First-principles data

a-SiO2 with an OH site density of 4.1 sites/nm², tricarbonyl(trimethylenemethane)ruthenium adsorbed on a full inhibitor layer of (3-aminopropyl)triethoxysilane (bound by APTES + H* → SiC7H18NO2* + C2H6O; 1.4 per nm²), less one molecule per cell,, surface cell area 1.45 nm², p = 10 Pa / transition-state theory on rev-vdW-DF2//r²SCAN+rVV10 (remark: not checked against measurements; one patch of a glass that a learned potential made; the slab has a lower form; with estimated vibrations) / log10 of the equilibrium fractional coverage of the molecular (non-dissociated) precursor state at 250 °C, ignoring its reactions: -7.7